Computed values

InGaZnO<sub>4</sub> in a low-density amorphous state at 5.53 g/cm³, In atom (with a share of the trapped electrons; neighbours O at 2.13, 2.25, 2.29 and 2.64 Å; nearest metal In at 2.85 Å; 1.93 Å from the defect) at an O vacancy holding one H (charge -1; as H on metal; the missing O was bonded to 2 In and 1 Ga; nearest metals In at 1.9 Å, Ga at 1.9 Å, In at 2.1 Å, Zn at 3.9 Å and Zn at 3.9 Å)
functional: LAK on r2SCAN geometries
remark: such values missed their lab check, which had only other elements; a learned potential made the glass; metals trap two of the electrons, and in HSE06 such forms are almost never as stable as charge +1
¹¹⁵In quadrupole coupling C_Q (eQV_zz/h): 335 MHz
EFG asymmetry parameter η: 0.76